* TiN(111) covered by a full O layer sitting where the next N layer would be, one-third H-terminated, with the O-WF5* formed by O-H* + WF6 → O-WF5* + HF, reaction WF5* + H2 → WHF4* + HF, 0.93 nm² supercell, gas pressure 10 Pa: transition-state theory on rev-vdW-DF2//r²SCAN+rVV10 (remark: not checked against measurements) base-10 logarithm of the per-site net rate in s⁻¹ at 150 °C, assuming no competing reactions -20.1, base-10 logarithm of the per-site net rate in s⁻¹ at 250 °C, assuming no competing reactions -15.8, base-10 logarithm of the per-site net rate in s⁻¹ at 350 °C, assuming no competing reactions -12.9, base-10 logarithm of the per-site net rate in s⁻¹ at 450 °C, assuming no competing reactions -10.7
* hydroxylated monoclinic HfO2(-111) surface with 2.3 terminal and 2.3 bridging OH groups per nm², reaction [C4H9S]* + HfCl4 → Cl* + [C4H9S]HfCl3* at a full inhibitor layer of butanethiol (bound by BuSH + OH* → C4H9S* + H2O; 3.8 per nm²), 1.31 nm² supercell, gas pressure 10 Pa: transition-state theory on ωB97M-V//r²SCAN+rVV10 (remark: not checked against measurements; from a constrained structure, not a true saddle; in the adsorbed product the ligand only bridges to the surface; the product can fall back, so it assumes a further step that takes 1 s; the top may be a constrained point on the way into the layer; the top of the way in, as none of the reaction's own was located; with estimated vibrations) base-10 logarithm of the per-site net rate in s⁻¹ at 150 °C, assuming no competing reactions 3.7, base-10 logarithm of the per-site net rate in s⁻¹ at 250 °C, assuming no competing reactions 3.1, base-10 logarithm of the per-site net rate in s⁻¹ at 350 °C, assuming no competing reactions 1.1
* clean Ru(0001), reaction AlEt3 → AlEt2* + Et* (AlEt3 = triethylaluminium) at a full inhibitor layer of butanethiol (bound by BuSH → C4H9S* + ½ H2; 5.7 per nm²), 1.57 nm² supercell, gas pressure 10 Pa: transition-state theory on r²SCAN+rVV10 (remark: not checked against measurements; from a constrained structure, not a true saddle; the final products' energy is unknown; the inhibitors move aside, over an unknown barrier; with estimated vibrations) base-10 logarithm of the per-site net rate in s⁻¹ at 150 °C, assuming no competing reactions -37.3, base-10 logarithm of the per-site net rate in s⁻¹ at 250 °C, assuming no competing reactions -30.7, base-10 logarithm of the per-site net rate in s⁻¹ at 350 °C, assuming no competing reactions -26.2
* bare Mo(110), reaction [C6H17N2Si]* + Ru(tmm)(CO)3 → [C6H17N2Si]Ru(tmm)(CO)2* + CO (Ru(tmm)(CO)3 = tricarbonyl(trimethylenemethane)ruthenium) at a full inhibitor layer of bis(dimethylamino)dimethylsilane (bound by SiMe2(NMe2)2 → SiC6H17N2* + ½ H2; 2.0 per nm²), 1.54 nm² cell, gas at 10 Pa: transition-state theory on rev-vdW-DF2//r²SCAN+rVV10 (remark: not checked against measurements; an upper limit; from a constrained structure, not a true saddle; the final products' energy is unknown; the true top may be higher; with estimated vibrations) base-10 logarithm of the per-site net rate in s⁻¹ at 150 °C, assuming no competing reactions -20.4, base-10 logarithm of the per-site net rate in s⁻¹ at 250 °C, assuming no competing reactions -17.1
* H–Si(110) (every top-layer Si singly H-terminated), reaction Ru(dmbd)(CO)3 → Ru(dmbd)(CO)2* + CO (Ru(dmbd)(CO)3 = tricarbonyl(2,3-dimethylbutadiene)ruthenium), 1.25 nm² supercell, gas pressure 10 Pa: transition-state theory on r²SCAN+rVV10 (remark: this method missed its lab check on sticking probabilities) base-10 logarithm of the per-site net rate in s⁻¹ at 150 °C, assuming no competing reactions -15.1, base-10 logarithm of the per-site net rate in s⁻¹ at 250 °C, assuming no competing reactions -12.3, base-10 logarithm of the per-site net rate in s⁻¹ at 350 °C, assuming no competing reactions -10.4, base-10 logarithm of the per-site net rate in s⁻¹ at 450 °C, assuming no competing reactions -9.0
* amorphous SiO2 with 4.1 OH per nm², reaction O-[C3H9Si]* + TiI4 → O-TiI3* + [C3H9Si]I at a full inhibitor layer of (dimethylamino)trimethylsilane (bound by SiMe3(NMe2) + H* → SiC3H9* + C2H7N; 2.8 per nm²), 1.45 nm² cell, gas at 10 Pa: transition-state theory on rev-vdW-DF2//r²SCAN+rVV10 (remark: not checked against measurements; one patch of a glass that a learned potential made; the slab has a lower form; with estimated vibrations) base-10 logarithm of the per-site net rate in s⁻¹ at 250 °C, assuming no competing reactions -22.4, base-10 logarithm of the per-site net rate in s⁻¹ at 400 °C, assuming no competing reactions -17.9, base-10 logarithm of the per-site net rate in s⁻¹ at 550 °C, assuming no competing reactions -14.9
* bare cubic TaN(100), distorted, reaction Ta(NMe2)5 → Ta(NMe2)4* + NMe2* (Ta(NMe2)5 = pentakis(dimethylamido)tantalum) at a full inhibitor layer of aniline (bound by aniline → C6H6N* + ½ H2; 3.9 per nm²), less one molecule per cell,, 1.54 nm² supercell, gas pressure 10 Pa: transition-state theory on r²SCAN+rVV10 (remark: not checked against measurements; a product has no bond to the surface, and might desorb; from a constrained structure, not a true saddle; its electronic state is in doubt; the ideal slab's distortion is peculiar to this cell; with estimated vibrations) base-10 logarithm of the per-site net rate in s⁻¹ at 150 °C, assuming no competing reactions -20.2, base-10 logarithm of the per-site net rate in s⁻¹ at 250 °C, assuming no competing reactions -17.4, base-10 logarithm of the per-site net rate in s⁻¹ at 350 °C, assuming no competing reactions -15.8
* amorphous MoO3 with 4.1 OH per nm² (a model of molybdenum's native oxide), reaction Hf(MeCp)2Me2 → Hf(MeCp)2Me* + Me* (Hf(MeCp)2Me2 = dimethylbis(methylcyclopentadienyl)hafnium), 1.46 nm² cell, gas at 10 Pa: transition-state theory on optB88-vdW//r²SCAN+rVV10 (remark: r2SCAN+rVV10 missed its lab check on sticking probabilities; an upper limit; from a constrained structure, not a true saddle; one patch of a glass that a learned potential made; the product can fall back, so it assumes a further step that takes 1 s; with estimated vibrations) base-10 logarithm of the per-site net rate in s⁻¹ at 150 °C, assuming no competing reactions 0.2, base-10 logarithm of the per-site net rate in s⁻¹ at 250 °C, assuming no competing reactions -0.1, base-10 logarithm of the per-site net rate in s⁻¹ at 350 °C, assuming no competing reactions -0.6, base-10 logarithm of the per-site net rate in s⁻¹ at 450 °C, assuming no competing reactions -2.1
* AlN(0001), with NH2 on three in four of the top Al atoms and NH3 on the rest, carrying the product of N-H* + Ru(EtCp)(dmpd) → N-Ru(EtCp)* + Hdmpd, reaction Ru(EtCp)* + H2 → RuH* + EtCpH, 1.00 nm² supercell, gas pressure 10 Pa: transition-state theory on HSE06-D3(BJ)//r²SCAN+rVV10 (remark: not checked against measurements; a lower path may exist; a structure isn't fully relaxed; the polar slab has an unscreened field; the precursor's own reaction is doubtful; the product can fall back, so it assumes a further step that takes 1 s; the saddle covers only part of the step; the saddle may be that of another motion) base-10 logarithm of the per-site net rate in s⁻¹ at 150 °C, assuming no competing reactions -22.5, base-10 logarithm of the per-site net rate in s⁻¹ at 250 °C, assuming no competing reactions -19.6, base-10 logarithm of the per-site net rate in s⁻¹ at 350 °C, assuming no competing reactions -15.3, base-10 logarithm of the per-site net rate in s⁻¹ at 450 °C, assuming no competing reactions -12.2
* wurtzite CoO(0001) with 5.7 bridging OH per nm² (a model of cobalt's native oxide), carrying the product of O-H* + RuCpEt(CO)2 → O-RuEt(CO)2* + CpH, reaction RuEt(CO)2* + H2 → RuH(CO)2* + C2H6, 1.40 nm² cell, gas at 10 Pa: transition-state theory on optB88-vdW//r²SCAN+rVV10 (remark: not checked against measurements; a higher saddle may lie on the way; this method nearly closes the oxide's gap) base-10 logarithm of the per-site net rate in s⁻¹ at 150 °C, assuming no competing reactions -8.9, base-10 logarithm of the per-site net rate in s⁻¹ at 250 °C, assuming no competing reactions -6.7, base-10 logarithm of the per-site net rate in s⁻¹ at 350 °C, assuming no competing reactions -5.2, base-10 logarithm of the per-site net rate in s⁻¹ at 450 °C, assuming no competing reactions -4.2
* bare W(110), reaction [C4H9S]* + WF6 → F* + [C4H9S]WF5* at a full inhibitor layer of butanethiol (bound by BuSH → C4H9S* + ½ H2; 6.1 per nm²), less one molecule per cell,, 1.48 nm² cell, gas at 10 Pa: transition-state theory on rev-vdW-DF2//r²SCAN+rVV10 (remark: not checked against measurements; from a constrained structure, not a true saddle; the product can fall back, so it assumes a further step that takes 1 s; the reference layer relaxed to a lower form; with estimated vibrations) base-10 logarithm of the per-site net rate in s⁻¹ at 250 °C, assuming no competing reactions -2.2, base-10 logarithm of the per-site net rate in s⁻¹ at 400 °C, assuming no competing reactions -4.5, base-10 logarithm of the per-site net rate in s⁻¹ at 550 °C, assuming no competing reactions -6.0
* hydroxylated monoclinic ZrO2(-111) with 4.5 bridging OH nm⁻², reaction Zr(NMe2)4 → Zr(NMe2)3* + NMe2* (Zr(NMe2)4 = tetrakis(dimethylamido)zirconium) at a full inhibitor layer of butanethiol (bound by BuSH + OH* → C4H9S* + H2O; 3.0 per nm²), less one molecule per cell,, 1.33 nm² supercell, gas pressure 10 Pa: transition-state theory on optB88-vdW//r²SCAN+rVV10 (remark: not checked against measurements; a lower path may exist; from a constrained structure, not a true saddle; in the adsorbed product the ligand only bridges to the surface; the product can fall back, so it assumes a further step that takes 1 s; the rate leaves out the wait in a deeper state, so may be far too fast; the top may be a constrained point on the way into the layer; the top of the way in, as none of the reaction's own was located; with estimated vibrations) base-10 logarithm of the per-site net rate in s⁻¹ at 150 °C, assuming no competing reactions 1.3, base-10 logarithm of the per-site net rate in s⁻¹ at 250 °C, assuming no competing reactions -2.9, base-10 logarithm of the per-site net rate in s⁻¹ at 350 °C, assuming no competing reactions -5.9